Simulation summary

Calculations on Al incorporated on the Hf sublattice complexed with La incorporated on the Hf sublattice in baddeleyite-type HfO2 (charge -1, spin 1/2, about C1 symmetry, nucleus: La with 8 O at 2.23 to 3.26 Å, part of the defect, 2.47 Å from the atom with the most spin) with r²SCAN on HSE06 geometries (remark: this charge is never the stable one) yield a Voronoi atomic spin population ρ of 0.015 electrons. Calculations on C on O's site next to Ti on Hf's site in HfZrO4 (Pc) (polar orthorhombic phase, Hf and Zr in alternate (001) planes, charge -1, spin 1/2, on the O site with 2 Hf and 1 Zr at a mean 2.11 Å, about C1 symmetry, nucleus: Ti with 1 C at 1.90 Å and 6 O at 2.06 to 2.42 Å, part of the defect, 1.9 Å from the atom with the most spin) with r²SCAN on HSE06 geometries (remark: this charge is never the stable one) yield a Voronoi atomic spin population ρ of 0.090 electrons. Calculations on the Bi–vacancy pair (E center) in diamond cubic Si (charge -1, spin 1, about C3v symmetry, nucleus: Si with 4 Si at 2.36 Å, 3.91 Å from the atom with the most spin, mean of 3 alike) with DD-PBE0 on HSE06 geometries yield a Voronoi atomic spin population ρ of 0.022 electrons. With r²SCAN on HSE06 geometries, we obtain for Si incorporated on the Al sublattice complexed with Si incorporated on the Al sublattice in theta-Al2O3 (C2/m) (charge +1, spin 1/2, on the Al site with 4 O at a mean 1.77 Å and the Al site with 4 O at a mean 1.77 Å, about Cs symmetry, nucleus: Si with 4 O at 1.67 to 1.73 Å, part of the defect and with the most spin, mean of 2 alike) (remark: this charge is never the stable one) a Voronoi atomic spin population ρ of 0.266 electrons.